Calculated properties

Se at the O position in baddeleyite-type hafnium dioxide (oxygen site having 4 hafnium neighbours, mean distance 2.20 Å, excess of spin-up over spin-down worth 1 μB at charge +5 and 0 μB at charge +4) was studied in DFT (r2SCAN) (remark: it has rearranged away from the named sites; one charge is never the lowest (negative U); an unsure charge correction; one charge would lose its carrier to a band; such values missed their lab check), where its effective phonon energy (charge +5, along the +5/+4 configuration coordinate) equals 24 meV, its relaxation energy (charge +4, from the geometry of charge +5) equals 0.78 eV, its Huang Rhys factor (charge +4, from the geometry of charge +5) equals 21, its effective phonon energy (charge +4, along the +5/+4 configuration coordinate) equals 28 meV and its emission width at 0 K (electron capture at charge +5) equals 0.47 eV.

Li at the In position in bixbyite indium sesquioxide [Ia3̄] (indium site having 6 oxygen neighbours, mean distance 2.19 Å, excess of spin-up over spin-down worth 1 μB at charge +1 and 0 μB at charge 0) was studied in DFT (r2SCAN) (remark: the same atoms are lower as another defect; such values missed their lab check), where its effective phonon energy (charge +1, along the +1/0 configuration coordinate) equals 30 meV, its relaxation energy (charge 0, from the geometry of charge +1) equals 1.28 eV, its Huang Rhys factor (charge 0, from the geometry of charge +1) equals 37 and its effective phonon energy (charge 0, along the +1/0 configuration coordinate) equals 31 meV.

Within hybrid DFT (HSE06), Zn on Ga's site next to interstitial H in InGaZnO4 [P2/m] (with its cations ordered, net spin 1 μB at charge +1 and 0 μB at charge 0) (remark: such values missed their lab check) is found to have an effective phonon energy (charge +1, along the +1/0 configuration coordinate) of 22 meV, a relaxation energy (charge 0, from the geometry of charge +1) of 1.04 eV, a Huang Rhys factor (charge 0, from the geometry of charge +1) of 30, an effective phonon energy (charge 0, along the +1/0 configuration coordinate) of 30 meV and an emission width at 0 K (electron capture at charge +1) of 0.50 eV.

Within hybrid DFT (HSE06), Mn at the La position in A-type lanthanum(III) oxide (M_tot = 1 μ_B at q = +3, M_tot = 2 μ_B at q = +2) (remark: the spin is unsure; may be a broken-symmetry spin state; such values missed their lab check) is found to have an effective phonon energy (charge +3, along the +3/+2 configuration coordinate) of 22 meV, a relaxation energy (charge +2, from the geometry of charge +3) of 1.16 eV, a Huang Rhys factor (charge +2, from the geometry of charge +3) of 39, an effective phonon energy (charge +2, along the +3/+2 configuration coordinate) of 25 meV and an emission width at 0 K (electron capture at charge +3) of 0.47 eV.